crystal, symmetry, system, method, remark, result
tantalum disulphide, -, two-dimensional structure, DFT-HSE06, doubtful: this k-mesh is coarse for a metal, work function Φ 6.02 eV
Ba2PCl, R-3m, "(11-20) surface, 4.6 Å film", DFT (LDA), -, IP 3.14 eV
ordered Ga0.5Al0.5N, "Pmc21, orthorhombic", "(010) surface plane, 16.5 Å film", HSE06@PBE, -, electron affinity χ 3.21 eV
Ga3AlCaO7, "P1, triclinic", -, DFT-PBE, doubtful, hole conductivity effective mass (directional harmonic mean) 1.790 m0